Computed values

compound  symmetry  case  theory  remark  result
Be3 K4 O5  C2/c, monoclinic  -  DFT (r2SCAN)  -  calculated minimum direct band gap 3.98 eV
CsAsS3  C2/m  -  r2SCAN+rVV10  -  enthalpy of formation -0.7 eV atom⁻¹
PtSc6Cl10  P-1  no spin  r2SCAN+rVV10  -  volume per atom 23 Å³ per atom
Al1 Ca2 O6 Ta1(11-2) surface  P21/c, monoclinic  -  DFT (r2SCAN)  -  γ_surf 1.6 J/m²
La16AgNi7O32  P-1  -  r2SCAN+U  the magnetic order is undecided  maximum magnetic moment on an individual atom 1.62 Bohr magnetons; magnetic polarization J 0.01 T; E(lowest non-FM order) − E(FM) -80.2 meV per magnetic atom
Bi2 Ga1 O9 V1 Zr1  Cm, monoclinic  -  r2SCAN+rVV10  -  ρ_calc 7.06 g cm⁻³; energy relative to the most stable decomposition products 98 meV atom⁻¹; E_coh per atom 5.47 eV atom⁻¹
NbMoInB2  Pmmn  -  r2SCAN+rVV10  -  total magnetic moment per atom 0.0 μ_B/atom
In1 Li1 Si1 Te4  P2221, orthorhombic  -  r2SCAN+rVV10  -  ρ_calc 4.76 g cm⁻³; energy relative to the most stable decomposition products 20 meV atom⁻¹; E_coh per atom 3.18 eV atom⁻¹
P2 Ra2 S6  P21/c, monoclinic  -  DFT (r2SCAN)  -  shear modulus 13 GPa; Young's modulus E 32 GPa
Al4 B12 Co26 La1 Li1 Ni14  R3m, rhombohedral  -  DFT (r2SCAN)  -  calculated band gap 0.0 eV
Rb2Se  Pnma  -  DFT (r2SCAN)  -  enthalpy of formation -1.2 eV atom⁻¹
O7 Pa2 Pb2  Fd-3m, cubic  -  hybrid DFT (HSE06)  -  calculated minimum direct band gap 2.72 eV
C5 Hf4 W1  P63/mmc, hexagonal  -  DFT (r2SCAN)  -  K_0 274 GPa
ordered WGe1.5Si0.5  P4mm, tetragonal  -  DFT (r2SCAN)  -  ρ_calc 11.60 g cm⁻³; energy relative to the most stable decomposition products 113 meV atom⁻¹; E_coh per atom 5.34 eV atom⁻¹; DOS(E_F) 0.13 per eV per atom
Fe5 Sn7  I4mm, tetragonal  -  DFT (r2SCAN)  -  K_0 65 GPa
Cd4Al6O13  R-3  -  the study of doping limits (r2SCAN, against HSE06's band edges)  -  depth of the n-type pinning level below the bottom of the conduction band 0.38 eV; lowest Fermi level attainable by p-type doping, referenced to the VBM 1.53 eV